DFT results

Formula  Space group  Case  Theory  Remark  Surface energy σ [J m⁻²]
Sc2Au6In  C2/m  (100) surface, 8.7 Å film  mBEEF  doubtful: it includes the strain energy of another functional's geometry  1.2
ferrous pseudobrookite (FeTi2O5)  -  (001) surface plane, 20.0 Å film  HSE06  -  1.1